First-principles data

TiMn in Pm-3m, ISPIN = 1 | r2SCAN | density 6.58 g/cm^3 | cohesive energy 3.99 eV/atom | electronic DOS g(EF) 0.957 per eV per atom
inverse spinel Zn2SnO4 in Imma | r2SCAN+rVV10 | mean atomic volume 11.5 Å^3/atom